Compound & Symmetry & Case & Functional & Remark & Result \\
\hline
AuGaTe3 & P-1 & (010) surface, 19.2 Å film & DFT-r2SCAN & - & electron affinity (EA) 4.58 eV \\
Y3IrAg2 & P-3m1 & (10-10) surface, 4.3 Å film & DFT-r2SCAN & - & density of states N(E) averaged over approximately E$_F$ ± 0.2 eV 0.876 states/eV per atom \\
orthorhombic GaAsO$_4$ & C222$_1$, orthorhombic & - & PBEsol+D3(BJ) & - & computed smallest valence-to-conduction band gap at the same k-point 3.475 eV \\
rhombohedral InAl$_6$Sb$_7$ & R3m, rhombohedral & Ga incorporated on the In sublattice, 1 in 4 & DFT-r2SCAN & - & a 4.397 Å; cell length c 75.31 Å; mean distance between the dopant and its 4 nearest neighbours 2.647 Å; volumetric strain based on volume per atom -0.729 % \\
2H-ScCuO$_2$ & P6$_3$/mmc, hexagonal & W incorporated on the Sc sublattice, 1 in 8 & DFT-PBEsol & - & total spin moment per cell 3.001 μB; maximum spin magnetic moment on a single atom 1.939 μB \\
hexagonal Hf$_3$RhCo$_2$Al$_3$ & P$\bar{6}$2m, hexagonal & (10$\bar{1}$0) facet, 11.9 Å film & HSE12s & - & computed bandgap energy 0.00 eV \\
tetragonal ZrPdAg & I4mm, tetragonal & - & rev-vdW-DF2 & doubtful: it includes the strain energy of another functional's geometry & formation energy per atom -0.47 eV per atom \\
trigonal Sn$_3$S$_5$Se & P31m, trigonal & two-dimensional (2D) nanosheet, 1 layer & HSE06+D3 & - & cleaving energy 0.21 J/m² \\